{"formula": "Ni_3 cluster on the hydroxylated (-111) surface of monoclinic HfO2 with 2.3 nm⁻² terminal OH and 2.3 nm⁻² bridging OH", "case": "putative global minimum, unreacted with the surface", "xc": "rev-vdW-DF2", "remark": "the same calculation in r2SCAN+rVV10 missed its lab check; rests on an intact structure that is metastable against reacting with the surface; the program warned about an electronic state", "cohesive energy per atom of the adsorbed cluster, including its bonding to the surface, vs. free atoms (positive = bound) [eV]": 3.01}
{"formula": "Pd_2 on F-terminated TiN(111), F filling every site of the next N layer", "case": "putative global minimum, unreacted with the surface", "xc": "RPBE", "remark": "the same calculation in r2SCAN+rVV10 missed its lab check; rests on an intact structure that is metastable against reacting with the surface; an idealized termination", "cohesive energy per atom of the adsorbed cluster, including its bonding to the surface, vs. free atoms (positive = bound) [eV]": 0.54}
{"formula": "Sb_3 cluster on α-cristobalite SiO2(101) (2.4 OSiMe3/nm², 2.4 OH/nm²)", "case": "putative global minimum, unreacted with the surface", "xc": "r2SCAN+rVV10", "remark": "this method missed its lab check; may include a change of the surface itself; an atom lies within the surface", "cohesive energy per atom of the adsorbed cluster, including its bonding to the surface, vs. free atoms (positive = bound) [eV]": 1.89}
{"formula": "Mn_2 cluster adsorbed on a freestanding MoS2 monolayer with a top-side S vacancy concentration of 1/16", "case": "putative global minimum, unreacted with the surface", "xc": "HSE06+D3(BJ)//r2SCAN+rVV10", "remark": "the same calculation in r2SCAN+rVV10 missed its lab check; the flat form isn't level", "cohesive energy per atom of the adsorbed cluster, including its bonding to the surface, vs. free atoms (positive = bound) [eV]": 2.60}